Simulation summary

CdI2-type ZrTe$_{2}$ was studied in r2SCAN+rVV10, where its average C$_{abs}$/V of a small sphere in water (λ = 700–1350 nm) equals 4.3 μm² per μm³ and its average C$_{abs}$/V of a small sphere in water (λ = 400–700 nm) equals 17.5 μm² per μm³.

Zr$_{3}$InC [No. 221] was studied in DFT-r2SCAN, where its average C$_{abs}$/V of a small sphere in water (λ = 700–1350 nm) equals 4.8 μm² per μm³ and its average C$_{abs}$/V of a small sphere in water (λ = 400–700 nm) equals 7.8 μm² per μm³.

LiNiSb [P-43m] was studied in DFT-r2SCAN, where its average C$_{abs}$/V of a small sphere in water (λ = 700–1350 nm) equals 6.9 μm² per μm³ and its average C$_{abs}$/V of a small sphere in water (λ = 400–700 nm) equals 32.0 μm² per μm³.

KRh$_{2}$As$_{2}$ [No. 139] was studied in DFT-r2SCAN, where its average C$_{abs}$/V of a small sphere in water (λ = 700–1350 nm) equals 8.1 μm² per μm³ and its average C$_{abs}$/V of a small sphere in water (λ = 400–700 nm) equals 14.1 μm² per μm³.

Within DFT-r2SCAN, Li$_{2}$NiGe [No. 216] is found to have an average C$_{abs}$/V of a small sphere in water (λ = 700–1350 nm) of 5.3 μm² per μm³ and an average C$_{abs}$/V of a small sphere in water (λ = 400–700 nm) of 36.6 μm² per μm³.

BaPdGe$_{3}$ [No. 107] was studied in DFT-r2SCAN, where its average C$_{abs}$/V of a small sphere in water (λ = 700–1350 nm) equals 6.4 μm² per μm³ and its average C$_{abs}$/V of a small sphere in water (λ = 400–700 nm) equals 14.6 μm² per μm³.

Pd$_{5}$HgSe [No. 123] (wavelength: 633, thickness: 10) was studied in DFT-PBEsol, where its average C$_{abs}$/V of a small sphere in water (λ = 700–1350 nm) equals 3.6 μm² per μm³ and its ⟨ε$_{2}$^inter⟩ (λ = 800–2500 nm) equals 55.6.

LiNiIn$_{2}$ [No. 225] was studied in DFT-r2SCAN, where its average C$_{abs}$/V of a small sphere in water (λ = 700–1350 nm) equals 8.0 μm² per μm³ and its average C$_{abs}$/V of a small sphere in water (λ = 400–700 nm) equals 13.9 μm² per μm³.